DFT results

RhV3Hf2 (R-3m)
functional: r²SCAN
elastic stiffness constant C33: 293.3 GPa
elastic stiffness constant C44: 84.66 GPa
Hill-averaged Poisson ratio: 0.324
isotropic aggregate VP: 5.169 km s⁻¹
polycrystalline shear wave velocity: 2.637 km s⁻¹
ΘD (elastic): 348.2 K

Pt5ScAs (P4/mmm), in the unit cell of ScPt5P
functional: GGA-PBEsol
elastic stiffness constant C33: 374.0 GPa
elastic stiffness constant C44: 103.2 GPa
Hill-averaged Poisson ratio: 0.335
isotropic aggregate VP: 4.839 km s⁻¹
polycrystalline shear wave velocity: 2.410 km s⁻¹
ΘD (elastic): 324.4 K

Ti2FeIr2PdZn2 (P-4m2)
functional: HSE
elastic stiffness constant C33: 291.2 GPa
elastic stiffness constant C44: 127.1 GPa
Hill-averaged Poisson ratio: 0.294
isotropic aggregate VP: 5.465 km s⁻¹
polycrystalline shear wave velocity: 2.954 km s⁻¹
ΘD (elastic): 410.2 K

AgIr5 (P4/mmm), in the unit cell of Ir5Cu
functional: optPBE-vdW
elastic stiffness constant C33: 499.8 GPa
elastic stiffness constant C44: 202.6 GPa
Hill-averaged Poisson ratio: 0.289
isotropic aggregate VP: 5.326 km s⁻¹
polycrystalline shear wave velocity: 2.900 km s⁻¹
ΘD (elastic): 396.1 K

Al2OsB2 (P4/mbm)
functional: r²SCAN
elastic stiffness constant C33: 427.8 GPa
elastic stiffness constant C44: 75.47 GPa
Hill-averaged Poisson ratio: 0.265
isotropic aggregate VP: 7.006 km s⁻¹
polycrystalline shear wave velocity: 3.962 km s⁻¹
ΘD (elastic): 601.2 K

CdSe (P63/mmc)
functional: GGA-PBEsol
elastic stiffness constant C33: 118.0 GPa
elastic stiffness constant C44: 7.31 GPa
Hill-averaged Poisson ratio: 0.412
isotropic aggregate VP: 3.558 km s⁻¹
polycrystalline shear wave velocity: 1.377 km s⁻¹
ΘD (elastic): 164.1 K
expt.: CdSe (P63mc): Poisson's ratio = 0.37, longitudinal speed of sound = 3.63 km/s, Debye temperature = 181 K; CdSe (hexagonal, class 6mm, P63mc): transverse speed of sound = 1540 m/s (piezoelectrically stiffened shear mode v4D)

WMnP2 (P63/mmc)
functional: GGA-PBEsol
elastic stiffness constant C33: 383.5 GPa
elastic stiffness constant C44: 205.7 GPa
maximum local spin moment: 1.578 μB
Hill-averaged Poisson ratio: 0.232
isotropic aggregate VP: 6.430 km s⁻¹
polycrystalline shear wave velocity: 3.797 km s⁻¹

BaCaBiBr (R-3m)
functional: r²SCAN
elastic stiffness constant C33: 38.40 GPa
elastic stiffness constant C44: 18.64 GPa
Hill-averaged Poisson ratio: 0.295
isotropic aggregate VP: 3.086 km s⁻¹
polycrystalline shear wave velocity: 1.664 km s⁻¹
ΘD (elastic): 161.9 K

In2Cu2NiAuTa2 (P-4m2)
functional: GGA-PBEsol
elastic stiffness constant C33: 191.1 GPa
elastic stiffness constant C44: 77.25 GPa
Hill-averaged Poisson ratio: 0.388
isotropic aggregate VP: 4.189 km s⁻¹
polycrystalline shear wave velocity: 1.794 km s⁻¹
ΘD (elastic): 241.3 K

PtAu7 (I4/mmm)
functional: GGA-PBEsol
elastic stiffness constant C33: 209.9 GPa
elastic stiffness constant C44: 45.79 GPa
Hill-averaged Poisson ratio: 0.423
isotropic aggregate VP: 3.417 km s⁻¹
polycrystalline shear wave velocity: 1.251 km s⁻¹
ΘD (elastic): 165.3 K

ordered HfS1.5Te0.5 (P3m1)
functional: rev-vdW-DF2
elastic stiffness constant C33: 44.01 GPa
elastic stiffness constant C44: 12.05 GPa
Hill-averaged Poisson ratio: 0.230

ordered Ga0.2Al0.8Sb (I-4m2)
functional: HSE
elastic stiffness constant C33: 87.02 GPa
elastic stiffness constant C44: 41.87 GPa
Hill-averaged Poisson ratio: 0.250
empirical Vickers hardness estimate: 5.048 GPa
isotropic aggregate VP: 4.740 km s⁻¹
polycrystalline shear wave velocity: 2.738 km s⁻¹